Simulation summary

Q: What does DFT (PBEsol) give for LiZrRuP (space group F-43m, cubic)?
A: The bulk modulus K is 167 GPa.

Q: What does PET-OMat-S (machine-learned potential) give for IrPt2Ag (space group Pmmm, orthorhombic)?
A: The bulk modulus K is 202 GPa.

Q: What does PET-OMAD-S (machine-learned potential) give for Ti3Au2Ga (space group P4/mmm)?
A: The bulk modulus K is 135 GPa.

Q: What does DFT (PBEsol) give for Al5P3Sb2 (space group I-4m2, tetragonal)?
A: The bulk modulus K is 71 GPa.

Q: What does PET-OMat-S (machine-learned potential) give for CsNaHgSe2 (space group I-4m2, tetragonal)?
A: The bulk modulus K is 17 GPa.

Task: estimate the PET-OMat-S (machine-learned potential) result for In4GaAsSb4 (space group Imm2).
Answer: bulk modulus K 39 GPa

Task: estimate the MACE-MPA-0 (machine-learned potential) result for VMo3N4 (space group P-3m1, trigonal).
Answer: bulk modulus K 406 GPa

Task: estimate the DFT (PBEsol) result for MgAsPN4 (space group Cc, monoclinic).
Answer: bulk modulus K 95 GPa

Q: What does EAM (force field) give for ZrPt6Al (space group P4/mmm, tetragonal)?
A: The bulk modulus K is 186 GPa.

Task: estimate the PET-OMAD-S (machine-learned potential) result for zinc metastannate (space group R32, rhombohedral).
Answer: bulk modulus K 165 GPa

Q: What does DFT (PBEsol) give for NbSb4 (space group C2/c, monoclinic)?
A: The bulk modulus K is 69 GPa.

Q: What does MACE-MPA-0+D3(BJ) (machine-learned potential) give for YInSe3 (space group P3m1, trigonal)?
A: The bulk modulus K is 32 GPa.

Q: What does PET-MAD-S 1.6 (machine-learned potential) give for Ta3Nb5Pt2 (space group Amm2, orthorhombic)?
A: The bulk modulus K is 157 GPa.

Task: estimate the PET-OMat-S (machine-learned potential) result for RuIrNi2Si8 (space group P4/mmm, tetragonal).
Answer: bulk modulus K 153 GPa

Q: What does HSE06 hybrid DFT give for Mg4Bi2O (space group I4/mmm, tetragonal)?
A: The bulk modulus K is 60 GPa.

Task: estimate the PET-OMAD-S (machine-learned potential) result for Zr5NbC2N4 (space group P-6m2).
Answer: bulk modulus K 226 GPa